DFT results

The etch step *NiCl + *Cl → NiCl2(g) (the Ni is an adatom, and takes Cl from the terrace) on NiAl(110) with 6.5 Cl per square nanometre adsorbed on its terrace (periodic surface cell, 0.92 nm² in area) was studied in rev-vdW-DF2//r2SCAN+rVV10 (remark: not checked against measurements; the open-shell product is less sure), where its overall barrier (largest rise from any state to a later one, desorption included) equals 3.03 eV.

Within HSE06 ΔSCF on r2SCAN+rVV10 geometries, a surface Al atom (bonded to 3 O, and to N of the adsorbate; 0.3 Å above the adsorbate-free surface's top heavy atom; one of 2 alike) beside intact adsorbed ZrCp(NMe2)3 on bare alpha-Al2O3 (0001) (coverage = 0.73/nm2) (remark: its lab check passed, but had no case like this; partly dissociated, with a bond stretched by over 18%; at best metastable, as a reacted form is lower) is found to have a core-level Al 2p3/2 binding-energy shift (relative to the substrate's own line) of -0.57 eV.

Within transition-state theory on r2SCAN+rVV10, the reaction Mo(PhEt)2 → Mo(PhEt)* + PhEt (with further changes of bonds; Mo(PhEt)2 = bis(ethylbenzene)molybdenum) on Si(100)-(2×1):H with one H per dimer atom (1.18 nm² surface unit cell, gas-phase pressure of 10 Pa) (remark: this method missed its lab check on sticking probabilities; a lower path may exist; an electron probably moves on adsorption; crowded by its periodic images; from a constrained structure, not a true saddle; with estimated vibrations) is found to have a Arrhenius activation energy of the reaction from the adsorbed state (250 °C) of 2.09 eV, a log10 of the prefactor of the reaction from the adsorbed state in s⁻¹ (250 °C) of 12.3 and a log10 of the rate constant of the reaction from the adsorbed state in s⁻¹ (250 °C) of -7.8.

Within r2SCAN+rVV10, 1L-WS2/1L-MoS2/1L-WS2 (AbA CaC AcA from the bottom) (stacking listed bottom to top, anions in uppercase, layers strained to a common in-plane lattice constant) (remark: not checked against measurements) is found to have a share of the conduction band minimum on layer 2 from the bottom of 100 % and a share of the conduction band minimum on layer 3 from the bottom of 0.00 %.

The reaction O-H* + Si2Cl6 → O-Si(SiCl3)Cl2* + HCl (first ligand exchange; SiCl3 = trichlorosilyl) on amorphous InGaZnO4 with 6.9 OH/nm² (slab model with a 1.16 nm² lateral cell) was studied in r2SCAN+rVV10 (remark: not checked against measurements; one patch of a glass that a learned potential made), where its reaction energy (from the separated reactants to the separated products) equals -0.84 eV, its reaction energy (from the separated reactants to the separated products, at the best site found) equals -1.08 eV, its reaction energy (from the separated reactants to the adsorbed products, before desorption) equals -1.30 eV and its desorption energy of the gaseous product equals 0.46 eV.

An F atom (bonded to 3 Ru of the surface; one of 3 alike) of the adsorbed product of the step WF4* → WF3* + F* (earlier: WF6 dissociates at its bond to F, then the fragment gives F to the face) on bare Ru(0001) (coverage 0.99 per nm²) was studied in r2SCAN ΔSCF on r2SCAN+rVV10 geometries (remark: not checked against measurements; the product may have lower forms), where its core-level F 1s binding-energy shift (relative to F bonded to W in gaseous WF6, after adding the adsorbate-free surface's work function) equals -5.20 eV, its initial-state part of the F 1s shift (relative to F bonded to W in gaseous WF6, after adding the adsorbate-free surface's work function) equals -1.64 eV and its final-state (screening) part of the F 1s shift (relative to F bonded to W in gaseous WF6, after adding the adsorbate-free surface's work function) equals -3.56 eV.

An O atom (bonded to 2 In and 1 Ga; 2.60 Å from the defect) at an O vacancy holding one H (charge -1; as H on metal; the missing O was bonded to 3 In and 1 Zn; nearest metals In at 1.7 Å, In at 2.1 Å, In at 2.5 Å, In at 2.7 Å and Zn at 3.7 Å) in amorphous oxide with a metal composition of In:Ga:Zn = 3:1:2 was studied in HSE06 on r2SCAN geometries (remark: such values missed their lab check; a learned potential made the glass; it may ionize in a larger cell; metals trap two of the electrons, and in HSE06 such forms are almost never as stable as charge +1), where its quadrupole coupling C_Q of ¹⁷O equals 5.29 MHz.

Within ωB97X-D3(BJ), gaseous Si(OSiH3)⁻ (triplet, anion of: (siloxo)silicon) is found to have a zero-point energy of 0.789 eV, a lowest harmonic wavenumber of 114 cm-1 and a highest harmonic wavenumber of 2195 cm-1.

Within r²SCAN, oxygen incorporated on the nitrogen sublattice paired with the boron vacancy (O_N–V_B) in BN [No. 216] (charge -2, atom: N with 3 B at 1.46 to 1.47 Å, 1.7 Å from the defect) is found to have a Bader charge of N (ground state) of -2.20 e and a change in the Bader charge of N (from the perfect crystal) of -0.01 e.

MoCl5 adsorbed on a full inhibitor layer of butyl(dimethylamino)dimethylsilane (bound by SiMe2(nBu)(NMe2) + H* → SiC6H15* + C2H7N; 2.1 per nm²) on amorphous SiO2 with 4.1 OH/nm² (1.45 nm² of surface per supercell) was studied in transition-state theory on r2SCAN+rVV10 (remark: not checked against measurements; one patch of a glass that a learned potential made; the slab has a lower form; with estimated vibrations), where its Arrhenius activation energy of molecular desorption (400 °C) equals 0.53 eV, its log10 of the prefactor of molecular desorption in s⁻¹ (400 °C) equals 16.5, its log10 of the rate constant of molecular desorption in s⁻¹ (250 °C) equals 11.4 and its log10 of the rate constant of molecular desorption in s⁻¹ (400 °C) equals 12.6.

Methoxo(methyl)bis(methylcyclopentadienyl)hafnium adsorbed on a full inhibitor layer of butylphosphonic acid (bound by BuPO3H2 → PC4H10O3* + ½ H2; 5.4 per nm²), less one molecule per cell, on bare tungsten(110) (1.48 nm² of surface per supercell) was studied in r2SCAN+rVV10 (remark: the reference layer relaxed to a lower form), where its shortest distance from the molecule's Hf to an inhibitor's H equals 3.36 Å, its height of the precursor's Hf above the undisturbed layer's top heavy atom equals 3.0 Å and its net Bader charge of the adsorbed molecule equals 0.01 e.

the Mo(CO)6 adsorbate on Mo(110) was studied in detailed balance with unit sticking on optB88-vdW//rev-vdW-DF2 (remark: the same calculation in rev-vdW-DF2 missed its lab check on binding energies), where its log10 of the desorption rate constant in s⁻¹ (200 °C) equals -27.9, its log10 of the desorption rate constant in s⁻¹ (300 °C) equals -19.6 and its log10 of the desorption rate constant in s⁻¹ (400 °C) equals -13.8.

A Zn atom (neighbours O at 1.93, 1.94, 1.97 and 2.33 Å; nearest metal Zn at 2.59 Å; 2.06 Å from the defect) at an O vacancy (charge +1; the missing O was bonded to 1 Ga and 3 Zn; nearest metals Ga at 1.8 Å, Zn at 2.1 Å, Zn at 2.2 Å, Zn at 2.2 Å and In at 2.9 Å) in amorphous oxide with a metal composition of In:Ga:Zn = 1:1:2 was studied in LAK on r2SCAN geometries (remark: a learned potential made the glass; it may ionize in a larger cell; this form is never the stable one in HSE06), where its net s spin on the atom (in its PAW sphere) equals 0.009 electrons, its net p spin on the atom (in its PAW sphere) equals 0.010 electrons and its net d spin on the atom (in its PAW sphere) equals 0.008 electrons.

The reaction Al(Me2amd)2* + F* + H(Me2amd)(g) → Al(Me2amd)3* + HF(g) (Me2amd = N,N'-dimethylacetamidinate) at the added Al atom (originally bonded to 5 F) on alpha-AlF3 (01-12) slab with one surplus AlF3 formula unit on the surface (periodic surface cell, 1.92 nm² in area) was studied in ωB97M-V//r2SCAN+rVV10 (remark: not checked against measurements; a state may be metastable), where its reaction energy of the ligand's uptake equals 0.96 eV.

The reaction C4H9S* + H2O → BuSH + OH* at a full inhibitor layer of butanethiol (bound by BuSH + OH* → C4H9S* + H2O; 3.3 per nm²) on amorphous HfO2 with 6.7 OH/nm² (1.19 nm² of surface per supercell) was studied in rev-vdW-DF2//r2SCAN+rVV10 (remark: r2SCAN+rVV10 missed its lab check on layers' densities and losses; from a constrained structure, not a true saddle; one patch of a glass that a learned potential made), where its activation barrier (from the adsorbed state) equals 0.80 eV and its transition-state energy (relative to the separated reactants) equals 0.26 eV.

Within ωB97M-V/SMD//B3LYP-D4, the aqueous cleavage of the Si-N bond of Si(NH2)3-NH2 (a cluster model of silicon nitride) by water (helped by NH4⁺) (3 additional explicit water molecules, 1 M etchant, associative mechanism) (remark: this method missed its lab check; ωB97M-V's Si-N barriers are far below those from measured etch rates) is found to have a Gibbs energy barrier at 25 °C (largest rise from the reactants or any minimum reached first) of 41.3 kJ/mol, a log10 of the Eyring rate per bond in s⁻¹ (25 °C, 1 mol/L of etchant) of 5.6 and a log10 of the second-order Eyring rate constant per bond in L mol⁻¹ s⁻¹ (25 °C, dilute limit) of 5.6.